{"compound": "melt-quenched amorphous Si-B-O-N (cation ratio Si:B = 63:37, N/(N+O) = 0.52)", "method": "r2SCAN+rVV10", "remark": "a learned potential made the glass", "harmonic vibrational heat capacity per unit mass at 500 K [kJ/(kg K)]": 1.04, "harmonic vibrational heat capacity per unit mass at 600 K [kJ/(kg K)]": 1.13}
{"compound": "melt-quenched amorphous Si-Al-Zr-O-N (cation ratio Si:Al:Zr = 81:12:7, N/(N+O) = 0.66)", "method": "r2SCAN+rVV10", "remark": "a learned potential made the glass", "harmonic vibrational heat capacity per unit mass at 100 K [kJ/(kg K)]": 0.179, "harmonic vibrational heat capacity per unit mass at 150 K [kJ/(kg K)]": 0.323, "harmonic vibrational heat capacity per unit mass at 200 K [kJ/(kg K)]": 0.453, "harmonic vibrational heat capacity per unit mass at 250 K [kJ/(kg K)]": 0.566, "harmonic vibrational heat capacity per unit mass at 300 K [kJ/(kg K)]": 0.661, "harmonic vibrational heat capacity per unit mass at 400 K [kJ/(kg K)]": 0.803}
{"compound": "melt-quenched amorphous SiLaHfOx (Si:La:Hf = 50:30:20)", "method": "r2SCAN+rVV10", "remark": "a learned potential made the glass", "harmonic vibrational heat capacity per unit mass at 500 K [kJ/(kg K)]": 0.497, "harmonic vibrational heat capacity per unit mass at 600 K [kJ/(kg K)]": 0.520}
{"compound": "melt-quenched amorphous Ge–Si–Te (24 at.% Ge, 36 at.% Si and 40 at.% Te)", "method": "r2SCAN+rVV10", "remark": "a learned potential made the glass", "harmonic vibrational heat capacity per unit mass at 100 K [kJ/(kg K)]": 0.191, "harmonic vibrational heat capacity per unit mass at 150 K [kJ/(kg K)]": 0.236, "harmonic vibrational heat capacity per unit mass at 200 K [kJ/(kg K)]": 0.262, "harmonic vibrational heat capacity per unit mass at 250 K [kJ/(kg K)]": 0.279, "harmonic vibrational heat capacity per unit mass at 300 K [kJ/(kg K)]": 0.289, "harmonic vibrational heat capacity per unit mass at 400 K [kJ/(kg K)]": 0.300}
{"compound": "melt-quenched amorphous Ge–As–Se (38 at.% Ge, 21 at.% As and 41 at.% Se)", "method": "r2SCAN+rVV10", "remark": "a learned potential made the glass", "harmonic vibrational heat capacity per unit mass at 500 K [kJ/(kg K)]": 0.323, "harmonic vibrational heat capacity per unit mass at 600 K [kJ/(kg K)]": 0.325}
{"compound": "melt-quenched amorphous HfLaAlZrOx (Hf:La:Al:Zr = 42:31:15:12)", "method": "r2SCAN+rVV10", "remark": "a learned potential made the glass", "harmonic vibrational heat capacity per unit mass at 500 K [kJ/(kg K)]": 0.385, "harmonic vibrational heat capacity per unit mass at 600 K [kJ/(kg K)]": 0.397}
{"compound": "melt-quenched amorphous Ge–Si–Te–Se (18 at.% Ge, 30 at.% Si, 36 at.% Te and 16 at.% Se)", "method": "r2SCAN+rVV10", "remark": "a learned potential made the glass", "harmonic vibrational heat capacity per unit mass at 100 K [kJ/(kg K)]": 0.195, "harmonic vibrational heat capacity per unit mass at 150 K [kJ/(kg K)]": 0.237, "harmonic vibrational heat capacity per unit mass at 200 K [kJ/(kg K)]": 0.261, "harmonic vibrational heat capacity per unit mass at 250 K [kJ/(kg K)]": 0.276, "harmonic vibrational heat capacity per unit mass at 300 K [kJ/(kg K)]": 0.285, "harmonic vibrational heat capacity per unit mass at 400 K [kJ/(kg K)]": 0.296}
{"compound": "amorphous In53Ga21Zn16Sn10 oxide", "method": "r2SCAN+rVV10", "remark": "a learned potential made the glass", "harmonic vibrational heat capacity per unit mass at 500 K [kJ/(kg K)]": 0.460, "harmonic vibrational heat capacity per unit mass at 600 K [kJ/(kg K)]": 0.473}
{"compound": "melt-quenched amorphous Si–Sb–Se (25 at.% Si, 15 at.% Sb and 60 at.% Se)", "method": "r2SCAN+rVV10", "remark": "a learned potential made the glass", "harmonic vibrational heat capacity per unit mass at 100 K [kJ/(kg K)]": 0.210, "harmonic vibrational heat capacity per unit mass at 150 K [kJ/(kg K)]": 0.256, "harmonic vibrational heat capacity per unit mass at 200 K [kJ/(kg K)]": 0.283, "harmonic vibrational heat capacity per unit mass at 250 K [kJ/(kg K)]": 0.301, "harmonic vibrational heat capacity per unit mass at 300 K [kJ/(kg K)]": 0.312, "harmonic vibrational heat capacity per unit mass at 400 K [kJ/(kg K)]": 0.324}
{"compound": "melt-quenched amorphous Ge–Sb–Te–S (20 at.% Ge, 5 at.% Sb, 27 at.% Te and 48 at.% S)", "method": "r2SCAN+rVV10", "remark": "a learned potential made the glass", "harmonic vibrational heat capacity per unit mass at 500 K [kJ/(kg K)]": 0.342, "harmonic vibrational heat capacity per unit mass at 600 K [kJ/(kg K)]": 0.346}
{"compound": "amorphous Fe68B12Ni12C8", "method": "DFT (r2SCAN)", "remark": "a learned potential made the glass", "harmonic vibrational heat capacity per unit mass at 100 K [kJ/(kg K)]": 0.237, "harmonic vibrational heat capacity per unit mass at 150 K [kJ/(kg K)]": 0.336, "harmonic vibrational heat capacity per unit mass at 200 K [kJ/(kg K)]": 0.395, "harmonic vibrational heat capacity per unit mass at 250 K [kJ/(kg K)]": 0.432, "harmonic vibrational heat capacity per unit mass at 300 K [kJ/(kg K)]": 0.457, "harmonic vibrational heat capacity per unit mass at 400 K [kJ/(kg K)]": 0.484}
{"compound": "melt-quenched amorphous Si-Al-O-N (cation ratio Si:Al = 89:11, N/(N+O) = 0.65)", "method": "r2SCAN+rVV10", "remark": "a learned potential made the glass", "harmonic vibrational heat capacity per unit mass at 500 K [kJ/(kg K)]": 0.963, "harmonic vibrational heat capacity per unit mass at 600 K [kJ/(kg K)]": 1.03}